First-principles data

When Y₆ZnBi₂ (space group P6̄2m, no. 189) is calculated with r2SCAN+rVV10, the electric field gradient (EFG) Vzz at zinc nuclei is -2.92 ×10²¹ V/m², the asymmetry parameter of the electric field gradient at Zn is 0.00, the magnitude of the Zn quadrupole coupling constant is 8.62 MHz, the highest NQR transition frequency for Zn is 2.59 MHz, the electric field gradient (EFG) Vzz at bismuth nuclei is -1.14 ×10²¹ V/m² and the asymmetry parameter of the electric field gradient at Bi is 0.00.
When Ti₃Nb₂Si₄ (space group P2₁/c, no. 14) is calculated with r2SCAN, the electric field gradient (EFG) Vzz at niobium nuclei is 2.64 ×10²¹ V/m², the asymmetry parameter of the electric field gradient at Nb is 0.70, the magnitude of the Nb quadrupole coupling constant is 20.4 MHz and the highest NQR transition frequency for Nb is 3.27 MHz.
We ran r2SCAN on MgMn2AuN (space group P4/mmm) and found that its electric field gradient (EFG) Vzz at magnesium nuclei is -2.12 ×10²¹ V/m², its asymmetry parameter of the electric field gradient at Mg is 0.00, its magnitude of the Mg quadrupole coupling constant is 10.2 MHz, its highest NQR transition frequency for Mg is 3.06 MHz, its electric field gradient (EFG) Vzz at manganese nuclei is -9.21 ×10²¹ V/m² and its asymmetry parameter of the electric field gradient at Mn is 0.24.
When FrLuPo₂ (space group R3̄m, no. 166) is calculated with r2SCAN+rVV10, the electric field gradient (EFG) Vzz at polonium nuclei is -1.76 ×10²¹ V/m² and the asymmetry parameter of the electric field gradient at Po is 0.00.
We ran r2SCAN on SrCaPd₂Zn (space group Imm2, no. 44) and found that its electric field gradient (EFG) Vzz at zinc nuclei is 7.40 ×10²¹ V/m², its asymmetry parameter of the electric field gradient at Zn is 0.74, its magnitude of the Zn quadrupole coupling constant is 21.8 MHz and its highest NQR transition frequency for Zn is 6.03 MHz.
We ran r2SCAN+U on BaMo₂(PO₄)₃ (space group R3̄c, no. 167) and found that its electric field gradient (EFG) Vzz at barium nuclei is -23.3 ×10²¹ V/m², its asymmetry parameter of the electric field gradient at Ba is 0.07, its magnitude of the Ba quadrupole coupling constant is 133 MHz, its highest NQR transition frequency for Ba is 66.7 MHz, its electric field gradient (EFG) Vzz at molybdenum nuclei is -6.22 ×10²¹ V/m² and its asymmetry parameter of the electric field gradient at Mo is 0.48.
When Rb3UI2Cl6 (space group C2/m) is calculated with r2SCAN+U, the electric field gradient (EFG) Vzz at iodine nuclei is 6.47 ×10²¹ V/m², the asymmetry parameter of the electric field gradient at I is 0.30, the magnitude of the I quadrupole coupling constant is 108 MHz and the highest NQR transition frequency for I is 31.7 MHz.
When TlBe2VF8 (space group R-3) is calculated with r2SCAN+U, the electric field gradient (EFG) Vzz at thallium nuclei is 9.95 ×10²¹ V/m², the asymmetry parameter of the electric field gradient at Tl is 0.00, the electric field gradient (EFG) Vzz at beryllium nuclei is -0.38 ×10²¹ V/m², the asymmetry parameter of the electric field gradient at Be is 0.00, the magnitude of the Be quadrupole coupling constant is 0.483 MHz and the highest NQR transition frequency for Be is 0.242 MHz.
We ran r2SCAN on PbPtNpO₆ (space group P3̄1c, no. 163) and found that its electric field gradient (EFG) Vzz at lead nuclei is -11.3 ×10²¹ V/m², its asymmetry parameter of the electric field gradient at Pb is 0.00, its electric field gradient (EFG) Vzz at oxygen nuclei is 10.6 ×10²¹ V/m², its asymmetry parameter of the electric field gradient at O is 0.56, its magnitude of the O quadrupole coupling constant is 6.56 MHz and its highest NQR transition frequency for O is 1.87 MHz.
We ran r2SCAN+rVV10 on ordered MnTe₀.₅Se₁.₅ (space group P3̄m1, no. 164) and found that its electric field gradient (EFG) Vzz at tellurium nuclei is 8.00 ×10²¹ V/m², its asymmetry parameter of the electric field gradient at Te is 0.00, its electric field gradient (EFG) Vzz at selenium nuclei is -2.46 ×10²¹ V/m² and its asymmetry parameter of the electric field gradient at Se is 0.38.
We ran r2SCAN on IrPtGe6S2 (space group P-1) and found that its electric field gradient (EFG) Vzz at sulfur nuclei is -4.90 ×10²¹ V/m², its asymmetry parameter of the electric field gradient at S is 0.24, its magnitude of the S quadrupole coupling constant is 8.22 MHz and its highest NQR transition frequency for S is 4.15 MHz.
When CsZnInAs₂ (space group C2/m, no. 12) is calculated with r2SCAN+rVV10, the electric field gradient (EFG) Vzz at cesium nuclei is 7.39 ×10²¹ V/m², the asymmetry parameter of the electric field gradient at Cs is 0.63, the magnitude of the Cs quadrupole coupling constant is 0.613 MHz, the highest NQR transition frequency for Cs is 0.126 MHz, the electric field gradient (EFG) Vzz at zinc nuclei is 4.39 ×10²¹ V/m² and the asymmetry parameter of the electric field gradient at Zn is 0.45.
We ran r2SCAN on LaZn₂AlGe (space group P4/nmm, no. 129) and found that its electric field gradient (EFG) Vzz at lanthanum nuclei is 5.84 ×10²¹ V/m², its asymmetry parameter of the electric field gradient at La is 0.00, its magnitude of the La quadrupole coupling constant is 29.1 MHz, its highest NQR transition frequency for La is 6.24 MHz, its electric field gradient (EFG) Vzz at aluminum nuclei is -2.15 ×10²¹ V/m² and its asymmetry parameter of the electric field gradient at Al is 0.00.
We ran r2SCAN+rVV10 on Cs3Pu2ZrSe6 (space group C2/m) and found that its electric field gradient (EFG) Vzz at zirconium nuclei is 0.84 ×10²¹ V/m², its asymmetry parameter of the electric field gradient at Zr is 0.70, its magnitude of the Zr quadrupole coupling constant is 3.58 MHz and its highest NQR transition frequency for Zr is 0.994 MHz.
When SnSbSe (space group R3̄m, no. 166) is calculated with r2SCAN+rVV10, the electric field gradient (EFG) Vzz at selenium nuclei is -11.3 ×10²¹ V/m² and the asymmetry parameter of the electric field gradient at Se is 0.00.
When Sr₃Be₂O₅ (space group P2₁/c, no. 14) is calculated with r2SCAN, the electric field gradient (EFG) Vzz at beryllium nuclei is 1.22 ×10²¹ V/m², the asymmetry parameter of the electric field gradient at Be is 0.23, the magnitude of the Be quadrupole coupling constant is 1.56 MHz and the highest NQR transition frequency for Be is 0.786 MHz.
We ran r2SCAN on KHCO2 (space group Cmcm) and found that its electric field gradient (EFG) Vzz at potassium nuclei is 0.51 ×10²¹ V/m², its asymmetry parameter of the electric field gradient at K is 0.12, its magnitude of the K quadrupole coupling constant is 0.746 MHz, its highest NQR transition frequency for K is 0.374 MHz, its electric field gradient (EFG) Vzz at hydrogen nuclei is 2.46 ×10²¹ V/m² and its asymmetry parameter of the electric field gradient at H is 0.01.
When C₁₀H₁₀LiNO₃ (space group C2, no. 5) is calculated with r2SCAN+rVV10, the electric field gradient (EFG) Vzz at lithium nuclei is 0.026 ×10²¹ V/m², the asymmetry parameter of the electric field gradient at Li is 0.82, the magnitude of the Li quadrupole coupling constant is 0.025 MHz, the highest NQR transition frequency for Li is 0.014 MHz, the electric field gradient (EFG) Vzz at nitrogen nuclei is 3.14 ×10²¹ V/m² and the asymmetry parameter of the electric field gradient at N is 0.58.
We ran r2SCAN on PaMoO5 (space group C2/c) and found that its electric field gradient (EFG) Vzz at molybdenum nuclei is -6.10 ×10²¹ V/m², its asymmetry parameter of the electric field gradient at Mo is 0.82, its magnitude of the Mo quadrupole coupling constant is 3.24 MHz and its highest NQR transition frequency for Mo is 0.883 MHz.
When Cs3Ag2CdBr9 (space group P-3m1) is calculated with r2SCAN+rVV10, the electric field gradient (EFG) Vzz at silver nuclei is -0.22 ×10²¹ V/m², the asymmetry parameter of the electric field gradient at Ag is 0.00, the electric field gradient (EFG) Vzz at cadmium nuclei is -0.45 ×10²¹ V/m² and the asymmetry parameter of the electric field gradient at Cd is 0.00.
We ran r2SCAN on Li₂Mg₂RuPdSn₂ (space group P4̄m2, no. 115) and found that its electric field gradient (EFG) Vzz at tin nuclei is -7.27 ×10²¹ V/m² and its asymmetry parameter of the electric field gradient at Sn is 0.78.
We ran r2SCAN on YRu₄P₃ (space group P4/mmm, no. 123) and found that its electric field gradient (EFG) Vzz at yttrium nuclei is -7.43 ×10²¹ V/m², its asymmetry parameter of the electric field gradient at Y is 0.00, its electric field gradient (EFG) Vzz at ruthenium nuclei is 1.77 ×10²¹ V/m², its asymmetry parameter of the electric field gradient at Ru is 0.74, its magnitude of the Ru quadrupole coupling constant is 19.7 MHz and its highest NQR transition frequency for Ru is 5.42 MHz.
When SrAu₆Ge₃ (space group R3, no. 146) is calculated with r2SCAN, the electric field gradient (EFG) Vzz at strontium nuclei is -2.77 ×10²¹ V/m², the asymmetry parameter of the electric field gradient at Sr is 0.00, the magnitude of the Sr quadrupole coupling constant is 20.4 MHz and the highest NQR transition frequency for Sr is 3.40 MHz.
We ran r2SCAN on W₂AlB₂ (space group P4/mbm, no. 127) and found that its electric field gradient (EFG) Vzz at boron nuclei is -0.58 ×10²¹ V/m², its asymmetry parameter of the electric field gradient at B is 0.42, its magnitude of the B quadrupole coupling constant is 0.574 MHz and its highest NQR transition frequency for B is 0.295 MHz.